According to Meep, on r²SCAN with the gap of HSE06, Cs₂SnH₆ (Fm3̄m) has a wire-grid polarizer extinction ratio at 193 nm of 26.7 dB and a wire-grid transmittance T at λ = 193 nm of 31 %.
According to Meep, on r²SCAN with the gap of HSE06, Na2AgPS4 (P21) has a wire-grid polarizer extinction ratio at 193 nm of 43.8 dB and a wire-grid transmittance T at λ = 193 nm of 28 %.
At the Meep, on r²SCAN level, Pd₁₉Pt₂Au₆O₃₀ (Immm) shows a wire-grid polarizer extinction ratio at 193 nm of 28.7 dB and a wire-grid transmittance T at λ = 193 nm of 27 %.
At the Meep, on r²SCAN with the gap of G0W0@r²SCAN level, PbHfO₃ (R3̄) (gap: G0W0, wavelength: 193, period: 100, width: 30, height: 150) shows a wire-grid polarizer extinction ratio at 193 nm of 38.3 dB and a wire-grid transmittance T at λ = 193 nm of 20 %.
According to Meep, on r²SCAN, tetragonal LaC2 (I4/mmm) has a wire-grid polarizer extinction ratio at 193 nm of 33.2 dB and a wire-grid transmittance T at λ = 193 nm of 29 %.
At the Meep, on r²SCAN with the gap of HSE06 level, Cu2GaAlS4 (I-4) shows a wire-grid polarizer extinction ratio at 193 nm of 35.6 dB and a wire-grid transmittance T at λ = 193 nm of 22 %.
At the Meep, on r²SCAN level, Ba₄InO (Cmcm) shows a wire-grid polarizer extinction ratio at 193 nm of -0.4 dB and a wire-grid transmittance T at λ = 193 nm of 13 %.
At the Meep, on r²SCAN with the gap of G0W0@r²SCAN level, Ba₂GaNbO₆ (Fm3̄m) (gap: G0W0, wavelength: 193, period: 100, width: 30, height: 150) shows a wire-grid polarizer extinction ratio at 193 nm of 37.2 dB and a wire-grid transmittance T at λ = 193 nm of 23 %.